Computed values

Calculations on C diffusion along the coincidence interface of Mo(110) with N-terminated wurtzite AlN(000-1) (matched at 6:5 surface cells, rotated by 19.5°, AlN strained by 1.4% and -0.6%) with DFT-r2SCAN (remark: this method missed its lab check; an idealized interface; some host atoms leave their sites in the lowest form) yield a relative energy of interstitial C, referenced to the most stable C state there of 0.00 eV.